At the PBEsol level, SrIr2As2 (I4/mmm) shows an elastic modulus C33 of 110.2 GPa, an elastic modulus C44 of 4.70 GPa and a ν (Hill average) of 0.382. According to PBEsol, BaZnAsH (P3m1, #156) has an elastic modulus C33 of 68.39 GPa, an elastic modulus C44 of 42.43 GPa, a ν (Hill average) of 0.215, a longitudinal wave speed c_L in a polycrystal of 4.215 km s⁻¹, a speed of sound (shear waves, polycrystal) of 2.541 km s⁻¹ and a θ_D from elastic constants of 309.0 K. At the rVV10 level, Ga5Al3TeSe7 (P3m1) shows an elastic modulus C33 of 37.50 GPa, an elastic modulus C44 of 8.46 GPa and a ν (Hill average) of 0.265. At the PBEsol level, Ti3CuN (P63/mmc) shows an elastic modulus C33 of 301.4 GPa, an elastic modulus C44 of 48.63 GPa, a ν (Hill average) of 0.285, a longitudinal wave speed c_L in a polycrystal of 6.774 km s⁻¹, a speed of sound (shear waves, polycrystal) of 3.714 km s⁻¹ and a θ_D from elastic constants of 523.8 K. According to PBEsol, Ag2HgSiS4 (I-42m) has an elastic modulus C33 of 85.27 GPa, an elastic modulus C44 of 22.94 GPa, a ν (Hill average) of 0.379, a longitudinal wave speed c_L in a polycrystal of 4.104 km s⁻¹, a speed of sound (shear waves, polycrystal) of 1.813 km s⁻¹ and a θ_D from elastic constants of 218.5 K. At the PBEsol level, Sc₂Rh₃Ge (R3̄m, #166) shows an elastic modulus C33 of 312.0 GPa, an elastic modulus C44 of 46.71 GPa, a Drude plasma energy ħω_p averaged over directions of 4.340 eV, an ab-plane unscreened plasma frequency of 3.159 eV, an intraband plasma frequency ω_p (E ∥ c) of 6.045 eV and a ⟨ρλ⟩ (orientational average) of 11.16 10⁻¹⁶ Ω m². According to PBEsol, Mg₂Pb₂SnS₅ (R3m, #160) has an elastic modulus C33 of 107.8 GPa, an elastic modulus C44 of 45.62 GPa, a ν (Hill average) of 0.282, a longitudinal wave speed c_L in a polycrystal of 4.469 km s⁻¹, a speed of sound (shear waves, polycrystal) of 2.462 km s⁻¹ and a θ_D from elastic constants of 291.4 K. According to PBEsol, Rh₃NiAl₄ (P4/mmm, #123) has an elastic modulus C33 of 262.7 GPa, an elastic modulus C44 of 121.2 GPa, a ν (Hill average) of 0.302, a longitudinal wave speed c_L in a polycrystal of 6.491 km s⁻¹, a speed of sound (shear waves, polycrystal) of 3.458 km s⁻¹ and a θ_D from elastic constants of 491.7 K. According to PBEsol, MgAs₂O₆ (P3̄1m, #162) has an elastic modulus C33 of 179.4 GPa, an elastic modulus C44 of 56.18 GPa, a ν (Hill average) of 0.259, a longitudinal wave speed c_L in a polycrystal of 7.127 km s⁻¹, a speed of sound (shear waves, polycrystal) of 4.064 km s⁻¹ and a θ_D from elastic constants of 620.0 K. According to PBEsol, Sr₂ScLaIr (P4/mmm, #123) has an elastic modulus C33 of 108.5 GPa, an elastic modulus C44 of 15.44 GPa, a Drude plasma energy ħω_p averaged over directions of 2.205 eV, an ab-plane unscreened plasma frequency of 2.195 eV, an intraband plasma frequency ω_p (E ∥ c) of 2.224 eV and a ⟨ρλ⟩ (orientational average) of 31.03 10⁻¹⁶ Ω m². At the PBEsol level, LaSc₂In₃N₆ (P3m1, #156) shows an elastic modulus C33 of 331.3 GPa, an elastic modulus C44 of 77.16 GPa, a ν (Hill average) of 0.282, a longitudinal wave speed c_L in a polycrystal of 6.434 km s⁻¹, a speed of sound (shear waves, polycrystal) of 3.545 km s⁻¹ and a θ_D from elastic constants of 501.9 K. According to PBEsol, TiNbIr6 (P4/mmm) has an elastic modulus C33 of 529.9 GPa, an elastic modulus C44 of 265.1 GPa, a ν (Hill average) of 0.243, a longitudinal wave speed c_L in a polycrystal of 5.729 km s⁻¹, a speed of sound (shear waves, polycrystal) of 3.340 km s⁻¹ and a θ_D from elastic constants of 453.9 K. At the HSE06 level, Hf₂MoSiC₄ (P3m1, #156) shows an elastic modulus C33 of 370.6 GPa, an elastic modulus C44 of 8.45 GPa and a ν (Hill average) of 0.417. At the PBEsol level, YGaF6 (R-3) shows an elastic modulus C33 of 53.17 GPa, an elastic modulus C44 of 22.07 GPa, a ν (Hill average) of -0.131, a speed of sound (shear waves, polycrystal) of 2.358 km s⁻¹ and a θ_D from elastic constants of 298.6 K. According to PBEsol, BaMgCO3F2 (P63/m) has an elastic modulus C33 of 85.79 GPa, an elastic modulus C44 of 37.22 GPa, a ν (Hill average) of 0.287, a longitudinal wave speed c_L in a polycrystal of 5.024 km s⁻¹, a speed of sound (shear waves, polycrystal) of 2.747 km s⁻¹ and a θ_D from elastic constants of 395.2 K. At the PBEsol level, CdZrAg (P63/mmc) shows an elastic modulus C33 of 198.6 GPa, an elastic modulus C44 of 20.47 GPa, a Drude plasma energy ħω_p averaged over directions of 4.315 eV, an ab-plane unscreened plasma frequency of 2.344 eV, an intraband plasma frequency ω_p (E ∥ c) of 6.698 eV and a ⟨ρλ⟩ (orientational average) of 15.35 10⁻¹⁶ Ω m². At the PBEsol level, CsRbI₂ (P4/mmm, #123) shows an elastic modulus C33 of 27.71 GPa, an elastic modulus C44 of 5.97 GPa, a ν (Hill average) of 0.259, a longitudinal wave speed c_L in a polycrystal of 2.280 km s⁻¹, a speed of sound (shear waves, polycrystal) of 1.301 km s⁻¹ and a θ_D from elastic constants of 122.3 K. According to PBEsol, TaGaAl2 (I4/mmm) has an elastic modulus C33 of 296.0 GPa, an elastic modulus C44 of 101.1 GPa, a Drude plasma energy ħω_p averaged over directions of 2.326 eV, an ab-plane unscreened plasma frequency of 2.423 eV, an intraband plasma frequency ω_p (E ∥ c) of 2.117 eV and a ⟨ρλ⟩ (orientational average) of 49.79 10⁻¹⁶ Ω m². At the HSE06 level, Y₃S₂ (R3̄m, #166) shows an elastic modulus C33 of 129.4 GPa, an elastic modulus C44 of 51.85 GPa, a ν (Hill average) of 0.249, a longitudinal wave speed c_L in a polycrystal of 5.494 km s⁻¹, a speed of sound (shear waves, polycrystal) of 3.176 km s⁻¹ and a θ_D from elastic constants of 363.5 K. According to rVV10, YFClI (R3m) has an elastic modulus C33 of 32.61 GPa, an elastic modulus C44 of 7.65 GPa and a ν (Hill average) of 0.298. According to r2SCAN, zircon-type BTaO₄ has an elastic modulus C33 of 668.7 GPa, an elastic modulus C44 of 169.8 GPa, a ν (Hill average) of 0.260, a longitudinal wave speed c_L in a polycrystal of 8.139 km s⁻¹, a speed of sound (shear waves, polycrystal) of 4.635 km s⁻¹ and a θ_D from elastic constants of 740.6 K. At the PBEsol level, Nb₅C₂N₃ (P6̄m2, #187) shows an elastic modulus C33 of 809.5 GPa, an elastic modulus C44 of 159.1 GPa, a ν (Hill average) of 0.250, a longitudinal wave speed c_L in a polycrystal of 8.377 km s⁻¹, a speed of sound (shear waves, polycrystal) of 4.838 km s⁻¹ and a θ_D from elastic constants of 721.4 K. According to r2SCAN, Ta₄Cr₃ (I4/mmm, #139) has an elastic modulus C33 of 348.9 GPa, an elastic modulus C44 of 26.68 GPa, a ν (Hill average) of 0.413, a longitudinal wave speed c_L in a polycrystal of 4.512 km s⁻¹, a speed of sound (shear waves, polycrystal) of 1.740 km s⁻¹ and a θ_D from elastic constants of 237.5 K. According to PBEsol, Mg₂LaAs₂ (P3̄m1, #164) has an elastic modulus C33 of 105.3 GPa, an elastic modulus C44 of 51.17 GPa, a ν (Hill average) of 0.254, a longitudinal wave speed c_L in a polycrystal of 4.970 km s⁻¹, a speed of sound (shear waves, polycrystal) of 2.856 km s⁻¹ and a θ_D from elastic constants of 329.4 K. At the HSE06 level, LaW₂Si₂C (P4/mmm, #123) shows an elastic modulus C33 of 322.2 GPa, an elastic modulus C44 of 105.4 GPa, a ν (Hill average) of 0.229, a longitudinal wave speed c_L in a polycrystal of 6.114 km s⁻¹, a speed of sound (shear waves, polycrystal) of 3.625 km s⁻¹ and a θ_D from elastic constants of 472.4 K. According to PBEsol, Hf₅Zn (P6̄2m, #189) has an elastic modulus C33 of 197.2 GPa, an elastic modulus C44 of 51.92 GPa, a ν (Hill average) of 0.283, a longitudinal wave speed c_L in a polycrystal of 3.761 km s⁻¹, a speed of sound (shear waves, polycrystal) of 2.070 km s⁻¹ and a θ_D from elastic constants of 251.8 K. According to WC, SnSi5 (I-4m2) has an elastic modulus C33 of 131.8 GPa, an elastic modulus C44 of 60.73 GPa, a ν (Hill average) of 0.238, an empirically estimated Vickers hardness of 7.727 GPa, a longitudinal wave speed c_L in a polycrystal of 6.826 km s⁻¹ and a speed of sound (shear waves, polycrystal) of 4.001 km s⁻¹. At the PBEsol level, Ti₃VC₂Ga₂ (P3m1, #156) shows an elastic modulus C33 of 288.5 GPa, an elastic modulus C44 of 124.2 GPa, a ν (Hill average) of 0.207, a longitudinal wave speed c_L in a polycrystal of 7.334 km s⁻¹, a speed of sound (shear waves, polycrystal) of 4.456 km s⁻¹ and a θ_D from elastic constants of 625.8 K. According to rVV10, GaTiO (P4/nmm, #129) has an elastic modulus C33 of 534.7 GPa, an elastic modulus C44 of 41.70 GPa and a ν (Hill average) of 0.308. According to PBEsol, B₄N₂PAs (P3m1, #156) has an elastic modulus C33 of 620.0 GPa, an elastic modulus C44 of 150.6 GPa, a ν (Hill average) of 0.201, an empirically estimated Vickers hardness of 22.94 GPa, a longitudinal wave speed c_L in a polycrystal of 10.02 km s⁻¹ and a speed of sound (shear waves, polycrystal) of 6.134 km s⁻¹. According to HSE06, Ru₂CoAl₃ (P4/mmm, #123) has an elastic modulus C33 of 392.7 GPa, an elastic modulus C44 of 130.8 GPa, a ν (Hill average) of 0.243, a longitudinal wave speed c_L in a polycrystal of 7.196 km s⁻¹, a speed of sound (shear waves, polycrystal) of 4.193 km s⁻¹ and a θ_D from elastic constants of 596.0 K. At the rVV10 level, Ni5BiTe2 (I4/mmm) shows an elastic modulus C33 of 64.18 GPa, an elastic modulus C44 of 24.44 GPa and a ν (Hill average) of 0.316.